AgAu$_3$Hg$_2$O$_8$ (No. 2) by PBEsol => formation energy referenced to the I41/a phases of Ag$_2$HgO$_4$ and Au$_2$HgO$_4$ -3.654 meV/atom